Computed values

When tetragonal ZrO2 is calculated with LDA, the ε_inf is 5.60. Experimentally, ZrO2 (P42/nmc) has an electronic permittivity of 4.9 (tetragonal, average over directions).